DFT results

ordered Ge0.125Si0.875 in Pm, monoclinic, [010]–[100] shear strain: +4.5%
functional: Tersoff (force field)
minimum optical phonon frequency ω_min at the Γ point (imaginary modes negative): 135.4 1/cm

Y2Cr5Mn intermetallic in R3m, rhombohedral
functional: DFT-PBE
cell length a: 5.228 Å
c lattice constant: 47.28 Å

NaCuBr2 (sodium copper bromide) in R-3m, rhombohedral
functional: DFT-PBEsol
remark: doubtful
harmonic mean of the directional hole effective masses: 1.382 m_0

In2SeS, sheet, +3% biaxial strain in its plane
functional: HSE06@PBE
remark: doubtful
EA: 4.51 eV

ordered Ta0.5Nb0.5As0.5P0.5 in Imm2, orthorhombic, -0.5% (100) biaxial strain
functional: DFT (LDA)
remark: doubtful: the k-mesh, or the interpolation on it, may be too coarse
density of states within about 0.2 eV of the Fermi energy: 0.141 states/eV per atom

Ga3PAs2 in P3m1, trigonal
functional: DFT-HSE06
calculated energy band gap: 1.19 eV

RuCo3PdSi10 (ruthenium cobalt palladium silicide) in Imm2, orthorhombic
functional: DFT (LDA)
calculated energy band gap: 0.00 eV

ordered Ta0.5Nb0.5P in Imm2, orthorhombic, +0.5% [100] uniaxial strain
functional: MACE-MPA-0 (machine-learned potential)
minimum optical phonon frequency ω_min at the Γ point (imaginary modes negative): 121.2 1/cm

L12 TaIr3
functional: DFT-PBE
density of states within about 0.2 eV of the Fermi energy: 0.366 states/eV per atom
average electron speed at the Fermi level: 6.015 10⁵ m/s
Hill shear modulus: 215.2 GPa
Young's modulus E in the Hill approximation: 531.4 GPa
second-order elastic constant C11: 547.4 GPa
second-order elastic constant C12: 227.0 GPa

zinc blende aluminum monophosphide, under 1.5 GPa pressure
functional: r2SCAN+D3(BJ)
volume per atom: 20.0 Å³/atom

ordered WSe1.5S0.5, nanosheet, biaxial strain ε_∥ = +2%
functional: HSE06@PBE
calculated direct band gap: 1.818 eV

LiScNi2O4 (lithium scandium nickel oxide) in P4/mmm, tetragonal
functional: DFT-PBEsol
remark: doubtful: it includes the strain energy of another functional's geometry
formation energy: -1.83 eV per atom

PdPtSe2S2, sheet, +1.5% uniaxial strain along a shortest lattice vector
functional: PET-OMAD-S+D3(BJ) (machine-learned potential)
remark: without LO-TO splitting
highest optical phonon frequency at Γ: 425 1/cm

Mn4V2O9 in P-3c1
functional: DFT-r2SCAN
maximum site-projected spin moment: 4.420 Bohr magnetons

S2MoO9 in P4/mmm, tetragonal
functional: PBEsol+U
density of states within about 0.4 eV of the Fermi energy: 0.341 states/eV per atom

wurtzite lithium chloride
functional: revPBE
calculated direct band gap: 6.037 eV
observed: LiCl (NaCl structure, Fm-3m): band gap 9.5 eV (approximate value)

Mg3Cd4SeTe6 in Cm, monoclinic, +2% (001) biaxial strain
functional: HSE06@PBE
calculated energy band gap: 1.92 eV

Ni5AgF12 in Cmmm
functional: DFT-r2SCAN
maximum site-projected spin moment: 1.760 Bohr magnetons

Fe3Pd in P-6m2
functional: DFT-PBEsol
remark: doubtful
density of states within about 0.2 eV of the Fermi energy: 1.300 states/eV per atom
average electron speed at the Fermi level: 2.403 10⁵ m/s
near-E_F spin polarization: 8.92 %
maximum site-projected spin moment: 2.157 Bohr magnetons

boron subphosphide in R-3m, rhombohedral
functional: HSE06@PBE
calculated energy band gap: 3.21 eV
observed: band gap 3.3 eV (boron carbide type, 300 K, indirect, E perpendicular to c, optical absorption)

W2CuNiAl8 intermetallic in P4/mmm, tetragonal
functional: LDA (VWN)
density of states within about 0.4 eV of the Fermi energy: 0.188 states/eV per atom

Ga6PAs5 in Cm, monoclinic, -0.75% (001) biaxial strain
functional: DFT-PBE
d_max from Ga to its first coordination shell: 2.489 Å
ε_⊥ (normal to the (001) plane): 0.319 %

CaMgZnN2 (calcium magnesium zinc nitride) in P2/c, monoclinic
functional: MACE-MPA-0 (machine-learned potential)
volume per atom: 12.9 Å³/atom

Ru3Cu2NiAl6 in Cmmm, -3.6% uniaxial strain along [010]
functional: LAK
calculated energy band gap: 0.00 eV